Br2 O1 S1 (P2_1/m, monoclinic) | r2SCAN+D4 | computed band gap: 2.6 eV
Ag3 Pt2 (R-3m, rhombohedral) | PBEsol | computed band gap: 0.0 eV